Relaxed structures from a DFT study of the reaction CH3CH2OH* → CH2CH2OH* + H* on Mo(110) precovered with 8.9 Cl per nm²

They can include metastable forms and reference structures, such as a clean host or a free molecule. Learned potentials proposed many of the starting structures, and made any amorphous part.

A slab (Cl10Mo64), relaxed in rev-vdW-DF2 with the first 32 atoms held:
74
Lattice="10.9074 0 0 -3.6358 10.2836 0 0 0 27.5" pbc="T T F"
Mo 0 0 6
Mo 2.727 0 6
Mo 5.454 0 6
Mo 8.181 0 6
Mo -0.909 2.571 6
Mo 1.818 2.571 6
Mo 4.545 2.571 6
Mo 7.272 2.571 6
Mo -1.818 5.142 6
Mo 0.909 5.142 6
Mo 3.636 5.142 6
Mo 6.363 5.142 6
Mo -2.727 7.713 6
Mo 0 7.713 6
Mo 2.727 7.713 6
Mo 5.454 7.713 6
Mo 0.909 1.285 8.226
Mo 3.636 1.285 8.226
Mo 6.363 1.285 8.226
Mo 9.089 1.285 8.226
Mo 0 3.856 8.226
Mo 2.727 3.856 8.226
Mo 5.454 3.856 8.226
Mo 8.181 3.856 8.226
Mo -0.909 6.427 8.226
Mo 1.818 6.427 8.226
Mo 4.545 6.427 8.226
Mo 7.272 6.427 8.226
Mo -1.818 8.998 8.226
Mo 0.909 8.998 8.226
Mo 3.636 8.998 8.226
Mo 6.363 8.998 8.226
Mo -0.912 2.581 10.435
Mo 1.808 2.592 10.439
Mo 3.613 5.144 10.439
Mo 0.892 5.154 10.361
Mo 2.716 7.713 10.435
Mo 4.552 10.279 10.356
Mo 0.011 0.015 10.469
Mo 4.578 2.548 10.494
Mo 7.287 2.555 10.502
Mo 6.377 5.133 10.503
Mo 9.084 5.128 10.47
Mo 0.011 7.723 10.47
Mo 5.443 7.697 10.468
Mo 8.175 7.716 10.533
Mo -0.896 10.273 10.503
Mo 1.838 10.275 10.502
Mo 8.951 1.151 12.53
Mo 0.119 3.971 12.549
Mo 1.75 6.277 12.549
Mo 3.716 9.174 12.53
Mo 0.866 1.275 12.649
Mo 3.534 1.362 12.59
Mo 5.348 3.927 12.59
Mo 4.541 6.472 12.649
Mo 2.831 3.783 12.66
Mo -0.918 6.434 12.66
Mo 7.266 6.407 12.656
Mo -1.801 9.01 12.656
Mo 6.428 8.951 12.73
Mo 8.256 3.801 12.755
Mo 0.985 8.946 12.756
Mo 6.312 1.322 12.911
Cl 9.972 2.604 14.347
Cl 2.687 7.728 14.347
Cl 7.846 0.237 14.641
Cl 4.584 0.552 14.639
Cl 6.462 3.207 14.639
Cl 1.607 4.649 14.611
Cl 8.584 5.535 14.61
Cl 5.908 7.26 14.62
Cl -0.54 8.058 14.61
Cl -3.058 10.006 14.618
